Calculated properties

When tetragonal Ca3MgZn4 (space group P4/mmm) is calculated with r2SCAN, the electrons per atom (filled shells, Zn 3d) is 10 and the band centre from the Fermi level (filled shells, Zn 3d) is -7.28 eV.
When monoclinic Mg4Cu2In3 (space group C2/m) is calculated with r2SCAN, the interband ε2 (3 eV) is 9.5 and the interband ε2 (5 eV) is 2.4.